Calculations on orthorhombic YRhGe [Pnma, No. 62] (r2SCAN-relaxed structure, b < a < c) with HSE yield a Fermi velocity averaged over the Fermi surface of 4.79 ×10⁵ m/s.